First-principles data

According to DD-r2SCAN, Se on O's site in monoclinic ZrO2 (P21/c) (in its lowest form at each charge) (remark: not checked against measurements) has a lowest principal value of the force dipole tensor at defect charge q = 0 (positive when it dilates the crystal) of -2.6 eV, a middle principal value of the elastic dipole tensor P_ij at q = 0 (positive = expands the crystal) of 10.1 eV and a maximum eigenvalue of the elastic dipole tensor P_ij for q = 0 (positive = expansive) of 28.2 eV.
At the r²SCAN level, Ca on Al's site in α-Al2O3 (R-3c) (in its lowest form at each charge) (remark: not checked against measurements) shows a lowest principal value of the force dipole tensor at defect charge q = -1, Fermi level at the top of the valence band (positive when it dilates the crystal) of 9.4 eV, a middle of the three eigenvalues of the elastic dipole P, charge state q = -1, Fermi level pinned at the VBM, P > 0 for expansion of 25.9 eV and a maximum eigenvalue of the elastic dipole tensor P_ij for q = -1 and E_F = E_VBM (positive = expansive) of 25.9 eV.
According to DD-r2SCAN, B on Si's site next to B on Si's site in alpha-quartz SiO2 (P3221) (in its lowest form at each charge) (remark: the supercell may bias an open shell's anisotropy; not checked against measurements) has a lowest principal value of the force dipole tensor at defect charge q = -1, Fermi level at the top of the valence band (positive when it dilates the crystal) of -7.9 eV, a middle of the three eigenvalues of the elastic dipole P, charge state q = -1, Fermi level pinned at the VBM, P > 0 for expansion of -6.6 eV and a maximum eigenvalue of the elastic dipole tensor P_ij for q = -1 and E_F = E_VBM (positive = expansive) of -3.5 eV.
According to HSE06, a F-for-O substitution in cubic Y2O3 (in its lowest form at each charge) (remark: not checked against measurements) has a lowest principal value of the force dipole tensor at defect charge q = -1, Fermi level at the top of the valence band (positive when it dilates the crystal) of 5.0 eV, a middle of the three eigenvalues of the elastic dipole P, charge state q = -1, Fermi level pinned at the VBM, P > 0 for expansion of 6.1 eV and a maximum eigenvalue of the elastic dipole tensor P_ij for q = -1 and E_F = E_VBM (positive = expansive) of 6.3 eV.
At the HSE06 level, Al on C's site in 4H-SiC (P63mc) (in its lowest form at each charge) (remark: the same atoms are lower as another defect; the spin is unsure; not checked against measurements) shows a lowest principal value of the force dipole tensor at defect charge q = +1, Fermi level at the top of the valence band (positive when it dilates the crystal) of 21.4 eV, a middle of the three eigenvalues of the elastic dipole P, charge state q = +1, Fermi level pinned at the VBM, P > 0 for expansion of 21.4 eV and a maximum eigenvalue of the elastic dipole tensor P_ij for q = +1 and E_F = E_VBM (positive = expansive) of 30.0 eV.
At the RPBE level, a Zr-for-Mo substitution in C11b MoSi2 (remark: not checked against measurements) shows a minimum principal component of the elastic dipole tensor (positive = expansive) of 8.2 eV, a middle principal value of the elastic dipole tensor P_ij (positive = expands the crystal) of 8.2 eV and a largest eigenvalue of the defect force-dipole tensor (positive when the defect expands the lattice) of 16.0 eV.
According to r²SCAN, the Al–vacancy complex (Al_La–Vac_O) in hexagonal La2O3 (No. 164) (in its lowest form at each charge) (remark: the supercell may bias an open shell's anisotropy; not checked against measurements) has a lowest principal value of the force dipole tensor at defect charge q = +1, Fermi level at the top of the valence band (positive when it dilates the crystal) of -11.7 eV, a middle of the three eigenvalues of the elastic dipole P, charge state q = +1, Fermi level pinned at the VBM, P > 0 for expansion of -8.0 eV and a maximum eigenvalue of the elastic dipole tensor P_ij for q = +1 and E_F = E_VBM (positive = expansive) of 2.5 eV.
According to RPBE, P on Si's site next to a vacancy of Si in fluorite-type CoSi2 (Fm-3m) (in the lowest form on its migration path) (remark: not checked against measurements) has a minimum principal component of the elastic dipole tensor (positive = expansive) of -7.3 eV, a middle principal value of the elastic dipole tensor P_ij (positive = expands the crystal) of -6.6 eV and a largest eigenvalue of the defect force-dipole tensor (positive when the defect expands the lattice) of -5.7 eV.
At the r²SCAN level, the Zn–Cu complex (Zn_Si–Cu_i) in c-Si (in its lowest form at each charge) shows a lowest principal value of the force dipole tensor at defect charge q = -1, Fermi level at the top of the valence band (positive when it dilates the crystal) of 2.6 eV, a middle of the three eigenvalues of the elastic dipole P, charge state q = -1, Fermi level pinned at the VBM, P > 0 for expansion of 2.6 eV and a maximum eigenvalue of the elastic dipole tensor P_ij for q = -1 and E_F = E_VBM (positive = expansive) of 5.3 eV.
At the HSE06 level, Al on Hf's site next to N on O's site in HfO2 (Pca21) (in its lowest form at each charge) (remark: the supercell may bias an open shell's anisotropy; not checked against measurements) shows a lowest principal value of the force dipole tensor at defect charge q = -1, Fermi level at the top of the valence band (positive when it dilates the crystal) of -4.9 eV, a middle of the three eigenvalues of the elastic dipole P, charge state q = -1, Fermi level pinned at the VBM, P > 0 for expansion of -2.9 eV and a maximum eigenvalue of the elastic dipole tensor P_ij for q = -1 and E_F = E_VBM (positive = expansive) of 4.2 eV.
At the HSE06 level, the O–O complex (O_i–O_i) in beta-Si3N4 (in its lowest form at each charge) (remark: not checked against measurements) shows a lowest principal value of the force dipole tensor at defect charge q = -2, Fermi level at the top of the valence band (positive when it dilates the crystal) of 6.7 eV, a middle of the three eigenvalues of the elastic dipole P, charge state q = -2, Fermi level pinned at the VBM, P > 0 for expansion of 15.1 eV and a maximum eigenvalue of the elastic dipole tensor P_ij for q = -2 and E_F = E_VBM (positive = expansive) of 33.8 eV.
According to r²SCAN, a Sb-for-Hf substitution in zircon-type HfSiO4 (in its lowest form at each charge) (remark: not checked against measurements) has a lowest principal value of the force dipole tensor at defect charge q = -1, Fermi level at the top of the valence band (positive when it dilates the crystal) of 16.5 eV, a middle of the three eigenvalues of the elastic dipole P, charge state q = -1, Fermi level pinned at the VBM, P > 0 for expansion of 16.5 eV and a maximum eigenvalue of the elastic dipole tensor P_ij for q = -1 and E_F = E_VBM (positive = expansive) of 17.8 eV.
At the HSE06 level, the Al–vacancy complex (Al_Hf–Vac_O) in ZrHfO4 (No. 7) (an ordered alloy, in its lowest form at each charge) (remark: not checked against measurements) shows a lowest principal value of the force dipole tensor at defect charge q = +1, Fermi level at the top of the valence band (positive when it dilates the crystal) of -7.5 eV, a middle of the three eigenvalues of the elastic dipole P, charge state q = +1, Fermi level pinned at the VBM, P > 0 for expansion of 0.2 eV and a maximum eigenvalue of the elastic dipole tensor P_ij for q = +1 and E_F = E_VBM (positive = expansive) of 6.4 eV.
According to DD-r2SCAN, a Mg-for-Sn substitution in cassiterite (SnO2) (in its lowest form at each charge) (remark: the supercell may bias an open shell's anisotropy; not checked against measurements) has a lowest principal value of the force dipole tensor at defect charge q = 0 (positive when it dilates the crystal) of -3.6 eV, a middle principal value of the elastic dipole tensor P_ij at q = 0 (positive = expands the crystal) of 0.6 eV and a maximum eigenvalue of the elastic dipole tensor P_ij for q = 0 (positive = expansive) of 11.4 eV.
According to DD-r2SCAN, the N–H complex (N_O–H_i) in rutile GeO2 (in its lowest form at each charge) (remark: the supercell may bias an open shell's anisotropy; not checked against measurements) has a lowest principal value of the force dipole tensor at defect charge q = +1, Fermi level at the top of the valence band (positive when it dilates the crystal) of 1.2 eV, a middle of the three eigenvalues of the elastic dipole P, charge state q = +1, Fermi level pinned at the VBM, P > 0 for expansion of 9.4 eV and a maximum eigenvalue of the elastic dipole tensor P_ij for q = +1 and E_F = E_VBM (positive = expansive) of 15.3 eV.
According to PBEsol, Ge on Ta's site in theta-TaN (P-6m2) (remark: a doubtful electronic state; not checked against measurements) has a minimum principal component of the elastic dipole tensor (positive = expansive) of -0.5 eV, a middle principal value of the elastic dipole tensor P_ij (positive = expands the crystal) of -0.5 eV and a largest eigenvalue of the defect force-dipole tensor (positive when the defect expands the lattice) of 8.5 eV.
According to r²SCAN, a Co-for-Al substitution in wurtzite AlN (No. 186) (in its lowest form at each charge) (remark: not checked against measurements) has a lowest principal value of the force dipole tensor at defect charge q = -1, Fermi level at the top of the valence band (positive when it dilates the crystal) of -1.1 eV, a middle of the three eigenvalues of the elastic dipole P, charge state q = -1, Fermi level pinned at the VBM, P > 0 for expansion of 8.4 eV and a maximum eigenvalue of the elastic dipole tensor P_ij for q = -1 and E_F = E_VBM (positive = expansive) of 8.4 eV.
At the r²SCAN level, the Co interstitial in ZnGaInO4 (No. 10) (with its cations ordered, in the lowest form on its migration path) (remark: a rival form or path lies close; the supercell may bias an open shell's anisotropy; not checked against measurements) shows a lowest principal value of the force dipole tensor at defect charge q = +2, Fermi level at the top of the valence band (positive when it dilates the crystal) of 9.3 eV, a middle of the three eigenvalues of the elastic dipole P, charge state q = +2, Fermi level pinned at the VBM, P > 0 for expansion of 15.2 eV and a maximum eigenvalue of the elastic dipole tensor P_ij for q = +2 and E_F = E_VBM (positive = expansive) of 33.3 eV.
At the r²SCAN level, the P interstitial in zinc blende SiGe (No. 216) (an ordered alloy, in the lowest form on its migration path) (remark: a rival form or path lies close; not checked against measurements) shows a lowest principal value of the force dipole tensor at defect charge q = +1, Fermi level at the top of the valence band (positive when it dilates the crystal) of 6.7 eV, a middle of the three eigenvalues of the elastic dipole P, charge state q = +1, Fermi level pinned at the VBM, P > 0 for expansion of 10.4 eV and a maximum eigenvalue of the elastic dipole tensor P_ij for q = +1 and E_F = E_VBM (positive = expansive) of 19.3 eV.
According to DD-r2SCAN, a Mo-for-Ga substitution in β-Ga2O3 (No. 12) (in its lowest form at each charge) (remark: the supercell may bias an open shell's anisotropy; not checked against measurements) has a lowest principal value of the force dipole tensor at defect charge q = +1, Fermi level at the top of the valence band (positive when it dilates the crystal) of 4.9 eV, a middle of the three eigenvalues of the elastic dipole P, charge state q = +1, Fermi level pinned at the VBM, P > 0 for expansion of 6.0 eV and a maximum eigenvalue of the elastic dipole tensor P_ij for q = +1 and E_F = E_VBM (positive = expansive) of 8.4 eV.
At the r²SCAN level, a Cr-for-Ni substitution in MnP-type NiSi (No. 62) (remark: not checked against measurements) shows a minimum principal component of the elastic dipole tensor (positive = expansive) of 2.2 eV, a middle principal value of the elastic dipole tensor P_ij (positive = expands the crystal) of 3.5 eV and a largest eigenvalue of the defect force-dipole tensor (positive when the defect expands the lattice) of 7.2 eV.
According to r²SCAN, an Au-for-Ga substitution in wurtzite GaN (No. 186) (in its lowest form at each charge) (remark: not checked against measurements) has a lowest principal value of the force dipole tensor at defect charge q = 0 (positive when it dilates the crystal) of 6.9 eV, a middle principal value of the elastic dipole tensor P_ij at q = 0 (positive = expands the crystal) of 7.6 eV and a maximum eigenvalue of the elastic dipole tensor P_ij for q = 0 (positive = expansive) of 14.5 eV.
At the HSE06 level, the B–P complex (B_Ge–P_Ge) in diamond-cubic Ge (in its lowest form at each charge) shows a lowest principal value of the force dipole tensor at defect charge q = 0 (positive when it dilates the crystal) of -13.3 eV, a middle principal value of the elastic dipole tensor P_ij at q = 0 (positive = expands the crystal) of -12.7 eV and a maximum eigenvalue of the elastic dipole tensor P_ij for q = 0 (positive = expansive) of -12.7 eV.
According to HSEsol, the F interstitial in cubic In2O3 (in its lowest form at each charge) (remark: the same atoms are lower as another defect; the supercell may bias an open shell's anisotropy; not checked against measurements) has a lowest principal value of the force dipole tensor at defect charge q = +1, Fermi level at the top of the valence band (positive when it dilates the crystal) of 4.3 eV, a middle of the three eigenvalues of the elastic dipole P, charge state q = +1, Fermi level pinned at the VBM, P > 0 for expansion of 10.1 eV and a maximum eigenvalue of the elastic dipole tensor P_ij for q = +1 and E_F = E_VBM (positive = expansive) of 15.1 eV.
At the r²SCAN level, the F interstitial in Ta (No. 229) (in the lowest form on its migration path) (remark: the same calculation in PBEsol missed its lab check) shows a minimum principal component of the elastic dipole tensor (positive = expansive) of 10.1 eV, a middle principal value of the elastic dipole tensor P_ij (positive = expands the crystal) of 10.1 eV and a largest eigenvalue of the defect force-dipole tensor (positive when the defect expands the lattice) of 16.3 eV.
According to DD-r2SCAN, Al on C's site next to O on C's site in C (Fd-3m) (in its lowest form at each charge) has a lowest principal value of the force dipole tensor at defect charge q = 0 (positive when it dilates the crystal) of 20.4 eV, a middle principal value of the elastic dipole tensor P_ij at q = 0 (positive = expands the crystal) of 29.8 eV and a maximum eigenvalue of the elastic dipole tensor P_ij for q = 0 (positive = expansive) of 52.3 eV.
According to r²SCAN, C on O's site in wurtzite ZnO (P63mc) (in its lowest form at each charge) (remark: not checked against measurements) has a lowest principal value of the force dipole tensor at defect charge q = 0 (positive when it dilates the crystal) of 0.4 eV, a middle principal value of the elastic dipole tensor P_ij at q = 0 (positive = expands the crystal) of 1.3 eV and a maximum eigenvalue of the elastic dipole tensor P_ij for q = 0 (positive = expansive) of 4.7 eV.
At the HSE06 level, the H–H complex (H_i–H_i) in cubic ZnS (in its lowest form at each charge) (remark: not checked against measurements) shows a lowest principal value of the force dipole tensor at defect charge q = 0 (positive when it dilates the crystal) of 2.7 eV, a middle principal value of the elastic dipole tensor P_ij at q = 0 (positive = expands the crystal) of 3.3 eV and a maximum eigenvalue of the elastic dipole tensor P_ij for q = 0 (positive = expansive) of 3.3 eV.
According to PBEsol, Ir on Ru's site in hcp Ru (P63/mmc) (remark: this method missed its lab check) has a minimum principal component of the elastic dipole tensor (positive = expansive) of 1.3 eV, a middle principal value of the elastic dipole tensor P_ij (positive = expands the crystal) of 1.3 eV and a largest eigenvalue of the defect force-dipole tensor (positive when the defect expands the lattice) of 1.7 eV.
According to PBEsol, a Cd-for-Ti substitution in C54 TiSi2 (remark: not checked against measurements) has a minimum principal component of the elastic dipole tensor (positive = expansive) of 4.2 eV, a middle principal value of the elastic dipole tensor P_ij (positive = expands the crystal) of 7.9 eV and a largest eigenvalue of the defect force-dipole tensor (positive when the defect expands the lattice) of 10.8 eV.
At the r²SCAN level, the He interstitial in bcc W (in the lowest form on its migration path) (remark: the same calculation in PBEsol missed its lab check) shows a minimum principal component of the elastic dipole tensor (positive = expansive) of 10.7 eV, a middle principal value of the elastic dipole tensor P_ij (positive = expands the crystal) of 10.8 eV and a largest eigenvalue of the defect force-dipole tensor (positive when the defect expands the lattice) of 10.8 eV.
According to r²SCAN, a Ru-vacancy complex (Ru_Mo–Vac_Mo) in Mo (No. 229) (in the lowest form on its migration path) (remark: a rival form or path lies close; the same calculation in PBEsol missed its lab check) has a minimum principal component of the elastic dipole tensor (positive = expansive) of -13.4 eV, a middle principal value of the elastic dipole tensor P_ij (positive = expands the crystal) of -12.8 eV and a largest eigenvalue of the defect force-dipole tensor (positive when the defect expands the lattice) of -12.8 eV.